Computed values

WMo3SeTe7 (space group Pm)
functional: rev-vdW-DF2
density of states N(E) averaged over approximately EF ± 0.4 eV: 0.340 states/eV per atom